Simulation summary

Task: estimate the r2SCAN meta-GGA result for monoclinic Cd₂Ga₃MgSc₆ (space group C2/m, No. 12).
Answer: ΔH_f -0.46 eV per atom